DFT results

crystal	space group	system	functional	remark	net spin moment of the cell [μB]	largest spin moment on one atom [μB]
β-lithium orthotantalate	-	substitutional cobalt on the lithium site (CoLi) (site 3 of 3), 1 out of 12	BEEF-vdW	-	2.001	1.941
Ta3Nb3AsP5	Cm	neutral Ta vacancy (site 1 of 3), 36-atom cell	r²SCAN	-	1.017	0.107
Ca3N3V	Cmcm	substitutional cadmium on the vanadium site (Cd_V), 1 out of 4	r2SCAN+rVV10	-	1	0.364
CdCsKSn	Amm2	neutral missing cesium atom (VCs), 32-atom simulation cell	r²SCAN	doubtful: the moment doesn't fit the electron count, so bands are partly filled on this k-mesh	0.752	0.189
RaSr3S4	Cmmm	Na substituting for Sr (site 1 of 2), 1 in 12	r²SCAN	-	0.914	0.140
LiLaC2O6	C2/c	Cl substituting for O (site 3 of 3), 1 in 24	r²SCAN	-	1	0.242
AlB2BiO6	C2	substitutional fluorine on the oxygen site (FO) (site 2 of 3), 1 out of 24	LDA	doubtful	0.000	0.000
BaSr2CaTe4	P2/m	Sb substituting for Te (next to 1 Ba, 2 Ca and 3 Sr), 1 in 16	r2SCAN+D3(BJ)-ATM	-	1	0.527
alpha-gallium oxide	-	substitutional niobium on the gallium site (NbGa), 1 out of 16	rev-vdW-DF2	doubtful: the moment doesn't fit the electron count, so bands are partly filled on this k-mesh	1.896	1.327
alpha-quartz germanium dioxide	P3121	substitutional lithium on the germanium site (LiGe), 1 out of 9	r²SCAN	-	3	0.763
TiGe3O8	P2/m	neutral Ge vacancy (site 1 of 2), 48-atom cell	GGA-PBEsol	doubtful: the moment doesn't fit the electron count, so bands are partly filled on this k-mesh	2.333	0.433
At	-	Se substituting for At in a sheet, 1 in 32	r²SCAN	-	1	0.338